gaseous Zr(OMe)4(PH3)⁺, doublet, in loosely held pieces, cation of: tetramethoxo(phosphine)zirconium by ωB97X-D3(BJ) -> zero point energy (ZPE) 5.301 eV
amorphous phase of InGaZnO4 (270 K/ps quench), O atom (neighbours Ga at 1.83 Å (which has 4 O), Zn at 1.89 Å (4 O), Ga at 1.92 Å (5 O)), defect-free quenched configuration #8, spectral broadening 1 eV, measured ZnO peak used as the energy calibration standard by r2SCAN with half a core hole (remark: such values missed their lab check; a learned potential made the glass) -> E_onset (O K-edge, σ = 0.25 Mb) 532.60 eV, O K-edge absorption centroid position in the 528–548 eV window 539.32 eV, position of the 1st of 4 absorption peaks at the O K edge 535.9 eV, hν at the 2nd of 4 O K-edge absorption maxima 537.5 eV, O K-edge photoabsorption peak location (no. 3 of 4) 540.6 eV, 4th peak energy in O K-XANES (of 4 peaks) 544.2 eV
amorphous phase of In-Ga-Zn-O with 1:2:1 cation stoichiometry, Ga atom (with a share of the trapped electrons; neighbours O at 1.86, 1.87 and 1.92 Å; nearest metal In at 2.64 Å; 1.7 Å from the defect) at an O vacancy (charge 0; the missing O was bonded to 1 In, 1 Ga and 1 Zn; nearest metals In at 1.3 Å, Ga at 1.7 Å, Zn at 3.2 Å, In at 3.4 Å and Zn at 3.5 Å) by HSE06 ΔSCF on r2SCAN geometries (remark: not checked against measurements; a learned potential made the glass; includes a lasting rearrangement of the glass) -> Ga 2p core-level binding energy shift relative to the Ga average in the defect-free film 0.11 eV
amorphous SiO2 with one OH group to six Si (modelled as Si36O75H6), reaction Si-OH + HBr → Si-Br + H2O of one molecule with one Si-OH bond, at one 1.61 Å bond picked as typical, with the attacked Si bonded to 4 O, and the leaving O to 1 H and 1 Si at an angle of 120° to the bond by rev-vdW-DF2 on r2SCAN+rVV10 geometries (remark: the same calculation in r2SCAN+rVV10 missed its lab check on reaction energies; the glass is a bond-switching model) -> ΔE_rxn (vs. free molecule + empty glass, by-product removed to the gas phase, negative = favourable) 0.45 eV
amorphous In-Zn oxide (In:Zn = 1:2), O atom (bonded to 1 In and 3 Zn; 3.16 Å from the defect) at interstitial H (charge +1; as a hydroxyl; nearest metals Zn at 2.3 Å, In at 2.5 Å, In at 2.6 Å, In at 2.8 Å and In at 2.9 Å) by r²SCAN (remark: such values missed their lab check; a learned potential made the glass) -> ¹⁷O quadrupolar coupling constant C_Q 2.67 MHz, EFG tensor asymmetry 0.20
amorphous phase of In-Ga-Zn-O with 2:3:1 cation stoichiometry, Ga atom (bonded to 4 O; 3.96 Å from the defect) at an O vacancy (charge 0; the missing O was bonded to 1 In and 2 Ga; nearest metals Ga at 1.6 Å, In at 1.7 Å, Ga at 2.8 Å, Ga at 3.2 Å and Ga at 3.6 Å) by HSE06 on r2SCAN geometries (remark: such values missed their lab check; a learned potential made the glass; includes a lasting rearrangement of the glass) -> NQCC C_Q for Ga-71 21.7 MHz
intermediate of the gas-phase ligand exchange Hf(N(CH3)2)4 + AlI3 → Hf(N(CH3)2)3I + Al(N(CH3)2)I2, spin singlet, new bonds made and old ones not yet broken, off-path by ωB97X-D3(BJ) -> Al–N distance (bond formed in the reaction) 1.90 Å, aluminum-nitrogen bond order from Mayer analysis for the bond that the reaction forms 0.73
atomic N adsorbed on bare Nb(110), coverage 0.81 per nm² by rev-vdW-DF2 -> shortest adsorbate–surface N–Nb distance 2.02 Å
SiCl2CH3(ads) → CH3(ads) + SiCl2(ads) on HfSi(210) (Si termination, cell axes b < c < a) by harmonic transition-state theory on r2SCAN+rVV10//rev-vdW-DF2 (remark: the same calculation in rev-vdW-DF2 missed its lab check on barriers) -> log10(k1/s⁻¹), forward step, T = 200 °C -1.9, log10(k1/s⁻¹), forward step, T = 300 °C 0.7, log10(k1/s⁻¹), forward step, T = 400 °C 2.5, log10 of the reverse rate coefficient in s⁻¹ per surface site at 300 °C, for unit coverages of the reacting species 8.8
amorphous HfO2 on amorphous InGaZn4O7, Hf atom (bonded to 7 O at 2.00 to 2.31 Å; 2.4 Å from the defect's centre; 1.4 Å into the amorphous HfO2 from the interface) at an O vacancy with added 2 H (charge +4; 0.5 Å into the amorphous InGaZn4O7 from the interface) in a stack by r2SCAN ΔSCF on HSE06 geometries (remark: atoms' shifts narrowly missed their lab check; one small model of the interface; includes a wider rearrangement of the stack; an unsure alignment; atoms move off their sites; the passivant doesn't stay bonded at the defect; the defect has rebonded away from its first site; the frozen core made Hf's shifts 21% too large in test molecules) -> ΔEB(Hf 4f) referenced to the average line position inside the a-HfO2 layer without the defect 0.63 eV
amorphous In-Ga-O with In:Ga = 1:5, In atom (bonded to 6 O at 2.12 to 2.25 Å), undefected host, quenched structure no. 6 by r²SCAN (remark: such values missed their lab check, which had only other elements; a learned potential made the glass) -> C_Q(¹¹⁵In) -119 MHz, EFG tensor asymmetry 0.17
amorphous phase of In-Ga-Zn-O with 2:1:2 cation stoichiometry, O atom (bonded to 4 In; 3.89 Å from the defect) at interstitial H (charge +1; as a hydroxyl; nearest metals In at 2.6 Å, In at 2.7 Å, Ga at 2.7 Å, In at 2.8 Å and In at 3.0 Å) by LAK on r2SCAN geometries (remark: such values missed their lab check; a learned potential made the glass) -> ¹⁷O quadrupolar coupling constant C_Q -2.57 MHz